First-principles data

Calculations on the initial uptake of methoxo(methyl)bis(methylcyclopentadienyl)hafnium after the inhibitor (dimethylamino)trimethylsilane (100 Pa; a layer with a one-molecule gap in each cell wherever it stays) on bare W(110) against amorphous Si3N4 having 4.3 NH2 and 4.3 NH sites per nm² (precursor pressure of 10 Pa) with transition-state theory on rev-vdW-DF2//r2SCAN+rVV10 (no better than guessing on published processes) (remark: this method missed its lab check on sticking probabilities; first steps on ideal surfaces, not a film's selectivity; one patch of a glass that a learned potential made; the slab has a lower form; this approach missed its lab check on selectivity; uptake on W(110) is rough) yield a log10 of the ratio of the uptake rate on W(110) to that on Si3N4 at 150 °C of 10.1.